Computed values

compound, space group, method, top edge of the filled d states [eV]
tetragonal SrPtAl3, "I4mm, tetragonal", r²SCAN+rVV10, -2.23
Li2Pt2Ga3Sn, R3m, r²SCAN, -2.46